We ran r2SCAN+rVV10 on the (11-20) NaTl2CrCl6 surface [P-3m1] (6.9 Å slab) and found that its largest spin moment on one atom is 2.801 μB.